Compound	System	Method	Static dielectric constant in the c-plane, strain-clamped	Static relative permittivity εr along c at constant strain
wurtzite AlN with B on 4.17% of the cation sites and Lu on 4.17% of the cation sites	stress-free, one quasi-random Al44B2Lu2N48 cell	r²SCAN+rVV10	8.32	9.58